Simulation summary

| formula | space group | system | method | remark | result |
|---|---|---|---|---|---|
| vacancy-compensated Mg-doped Pca2₁ Hf0.5Zr0.5O2, Mg on 3.12% of cation sites and vacancies on 1.56% of O sites | - | (001) film, biaxial strain ε = -2%, one quasi-random cation arrangement in a Zr16Hf15MgO63 cell | DFT (LDA) | not checked against measurements | computed band gap (counting any defect levels) 3.69 eV |
| wurtzite AlN with 16.7% Mg and 8.33% Ta on the cation sublattice | - | (0001)-oriented film at +3% epitaxial strain, biaxial, one Al36Mg8Ta4N48 special quasirandom structure, uniform switching through the hexagonal layered (h-BN-type) phase | HSE06 on r2SCAN+rVV10 geometries | - | computed band gap (at the transition state) 1.66 eV |
| La-doped wurtzite AlN (25% of cations replaced), dopants in full columns along [0001] | - | fully relaxed Al36La12N48 supercell | DFT-HSE06 | this method missed its lab check | computed band gap (counting any defect levels) 3.19 eV |
| perovskite SrTiO3 with 3 Ba for Sr in 4 formula units | - | lowest arrangement found, (001) film at +2% biaxial strain, space group Pmm2 | r2SCAN+rVV10 | not checked against measurements; for one orientation of the dopants | computed band gap 2.67 eV |
| polar orthorhombic (Pca21) ZrO2 with La on 12.5% of the cation sites and compensating vacancies on 3.12% of the O sites, with the dopants filling adjacent cation planes in turn, normal to the polar phase's b axis | - | stress-free, Zr28La4O62 cell | HSE06 on r2SCAN+rVV10 geometries | not checked against measurements | computed band gap (counting any defect levels) 5.01 eV |
| polar orthorhombic (Pca21) ZrO2 with Lu on 6.25% of the cation sites and Nb on 6.25% of the cation sites | - | stress-free, one quasi-random Zr28Lu2Nb2O64 cell | HSE06 on r2SCAN+rVV10 geometries | not checked against measurements | computed band gap (counting any defect levels) 4.69 eV |
| 6.25 cat.% Gd + 3.12 cat.% Ti co-doped tetragonal HfO2 (P42/nmc) with compensating O vacancies on 1.56% of O sites | - | 0 GPa, Hf29Gd2TiO63 quasirandom supercell, single configuration | DFT-r2SCAN | not checked against measurements; the tetragonal cell is distorted, and is tetragonal only on average; 4f levels left out | computed band gap (counting any defect levels) 4.07 eV |
| P42/nmc-phase Hf0.5Zr0.5O2 whose cation sites are 3.12% Ba and whose O sites are 1.56% vacant, the vacancies compensating the dopant | - | epitaxially strained to the (001) plane of the polar phase at +3% biaxial strain, in its own lowest-energy orientation, single Zr16Hf15BaO63 SQS | DFT-r2SCAN | not checked against measurements; the tetragonal cell is distorted, and is tetragonal only on average | computed band gap (counting any defect levels) 4.57 eV |
| polar orthorhombic (Pca21) Hf0.5Zr0.5O2 with La on 6.25% of the cation sites, Y on 6.25% of the cation sites and compensating vacancies on 3.12% of the O sites | - | stress-free, one quasi-random Hf14Zr14La2Y2O62 cell | DFT-PBEsol | not checked against measurements | computed band gap (counting any defect levels) 3.78 eV |
| PtI4 | Pbca | - | optB88-vdW//rev-vdW-DF2 | on a k-mesh that can miss the band edges | computed band gap 0.71 eV |
| boron-doped wurtzite GaN (16.7% of cation sites) | - | (0001)-oriented film at +1% epitaxial strain, biaxial, one Ga40B8N48 special quasirandom structure, uniform switching through the hexagonal layered (h-BN-type) phase | HSE06 on r2SCAN+rVV10 geometries | - | computed band gap (at the transition state) 3.03 eV |
| wurtzite-structure AlN with an overall cation-site In fraction of 8.33% and the dopants placed only in every other basal plane | - | mechanically free, Al44In4N48 cell, homogeneous polarity inversion along the layered hexagonal pathway | HSE06 on r2SCAN+rVV10 geometries | - | computed band gap (at the transition state) 4.04 eV |
| (Al, Ta):ZrO2, antipolar orthorhombic Pbca, Al/(all cations) = 6.25%, Ta/(all cations) = 6.25% | - | 0 GPa, Zr28Al2Ta2O64 quasirandom supercell, single configuration | DFT (LDA) | not checked against measurements | computed band gap (counting any defect levels) 3.55 eV |
| Ti-substituted Pbca ZrO2 (antipolar orthorhombic), Ti/(all cations) = 6.25% | - | epitaxially strained to the (001) plane of the polar phase at -2% biaxial strain, in its own lowest-energy orientation, single Zr30Ti2O64 SQS | HSE06 on r2SCAN+rVV10 geometries | not checked against measurements | computed band gap (counting any defect levels) 4.63 eV |
| P42/nmc-phase HfO2 whose cation sites are 6.25% Pr and whose O sites are 1.56% vacant, the vacancies compensating the dopant | - | 0 GPa, Hf30Pr2O63 quasirandom supercell, single configuration | DFT-HSE06 | not checked against measurements; the tetragonal cell is distorted, and is tetragonal only on average; 4f levels left out | computed band gap (counting any defect levels) 5.90 eV |
| vacancy-compensated In-doped Pca2₁ HfO2, In on 12.5% of cation sites and vacancies on 3.12% of O sites | - | 0 GPa, one Hf28In4O62 quasirandom supercell, spatially uniform +P to −P switching, tetragonal pathway | HSE06 on r2SCAN+rVV10 geometries | the tetragonal structure is no minimum here, so the path may pass by others | computed band gap (at the transition state) 5.31 eV |
| antipolar orthorhombic (Pbca) ZrO2 with Si on 12.5% of the cation sites, with the dopants filling adjacent cation planes in turn, normal to the polar phase's a axis | - | stress-free, Zr28Si4O64 cell | HSE06 on r2SCAN+rVV10 geometries | not checked against measurements | computed band gap (counting any defect levels) 4.94 eV |
| Mg/Ti co-doped rocksalt AlN with 4.17% Mg and 4.17% Ti on the cation sites | - | 0 GPa, Al44Mg2Ti2N48 quasirandom supercell, single configuration | HSE06 on r2SCAN+rVV10 geometries | this method missed its lab check | computed band gap (counting any defect levels) 2.93 eV |
| GaN with dual cation substitution by Zn (25%) and Zr (25%) in the layered-hexagonal (h-BN-type) phase, layers held planar | - | 0 GPa, Ga24Zn12Zr12N48 quasirandom supercell, single configuration | HSE06 on r2SCAN+rVV10 geometries | this method missed its lab check | computed band gap (counting any defect levels) 2.17 eV |
| Hf0.5Zr0.5O2 in the tetragonal P42/nmc phase with 6.25% silicon substitution on the cation sublattice | - | 0 GPa, Hf15Zr15Si2O64 quasirandom supercell, single configuration | DFT (LDA) | not checked against measurements; the tetragonal cell is distorted, and is tetragonal only on average | computed band gap (counting any defect levels) 4.12 eV |
| boron-doped wurtzite GaN (8.33% of cation sites) | - | (0001)-oriented film at -1% epitaxial strain, biaxial, one Ga44B4N48 special quasirandom structure, uniform switching through the hexagonal layered (h-BN-type) phase | HSE06 on r2SCAN+rVV10 geometries | - | computed band gap (at the transition state) 3.61 eV |
| 0°-aligned WSe2/WSe2 bilayer (bottom layer AbA, top layer BcB) | - | biaxially strained by -2%, stacking written from the bottom layer up, anion sites capitalized | rev-vdW-DF2 | not checked against measurements | computed band gap 1.30 eV |
| B3-type GaN with In at 50% cation-site occupancy | - | 0 GPa, Ga24In24N48 quasirandom supercell, single configuration | HSE06 on r2SCAN+rVV10 geometries | this method missed its lab check | computed band gap (counting any defect levels) 1.51 eV |
| sub-stoichiometric tetragonal Hf0.25Zr0.75O2 (P42/nmc) with 3.12% uncompensated vacancies on O sites | - | 0 GPa, Zr24Hf8O62 quasirandom supercell, single configuration | DFT (LDA) | not checked against measurements | computed band gap (counting any defect levels) 0.88 eV |